CsYCdSe3 (Cmcm) / r²SCAN+rVV10 / isochoric specific heat at 298 K: 0.254 J/(g K)
LaIrAs (I4_1md) / PBEsol + SOC / plasma energy: 2.9 eV / root mean square Fermi speed: 0.34 ×10⁶ m/s / coupling weighted logarithmic mean phonon energy: 9.5 meV / coupling weighted root mean square phonon energy: 12 meV / lambda times mean square phonon energy: 120 meV² / phonon energy below which half of lambda lies: 9.4 meV